Computed values

rock-salt yttrium nitride, (001) facet, 14.7 Å film / r²SCAN / valence band maximum below the vacuum level: 3.35 eV
tetragonal silicon disulfide, (110) facet, 7.8 Å film / GGA-PBEsol / average distance from each atom to its closest neighbor: 2.070 Å / film thickness measured between the outermost atomic centers: 7.365 Å / shortest interatomic distance: 1.947 Å
B2 PdCu in Pm-3m / GGA-PBE (remark: doubtful) / DOS near EF (about ±0.2 eV): 0.675 states/eV per atom
tetragonal rutile tin dioxide, neutral interstitial F (F_i), 24-atom cell / WC / M_tot per cell: 1 Bohr magnetons / maximum spin magnetic moment on a single atom: 0.340 Bohr magnetons